First-principles data

Formula, Case, Theory, Remark, Shortest Zn-Zn distance within the cluster [Å], Shortest distance to a surface O atom [Å], Net Bader charge on the cluster [e], Net Hirshfeld spin moment on the cluster [μB], Adhesion energy against the free cluster frozen in this shape (positive if bound) [eV]
"Zn_2 on O-terminated TiN(111), O filling every site of the next N layer", most favorable lying-down configuration, r2SCAN+rVV10, an idealized termination, 2.36, 1.99, 1.42, 0.0, 1.65